DFT results

monoclinic TlGaCl2F4 (space group C2/m) by DFT-PBEsol (remark: doubtful: the cell and its end members may not have kept one structure) => energy of mixing from TlGaF6 and TlGaCl6 in the R-3 structure 13.19 meV/atom
KNa2CuO2 (space group I4/mmm) by DFT-PBEsol (remark: without LO-TO splitting) => top optical phonon 634 cm-1